Computed values

We ran DFT-r2SCAN on the asymmetric 46.4° grain boundary (12 -11 5)/(16 -3 -5) (Σ29) in fcc Al (remark: a lower structure may exist) and found that its maximum interstitial hole radius, hole centre to nearest atom centre is 2.28 Å.
When the Σ13 (510)[001] symmetric tilt grain boundary in CsCl-type NiAl is calculated with DFT-r2SCAN, the distance from the center of the largest interstitial hole to the nearest nucleus is 2.19 Å.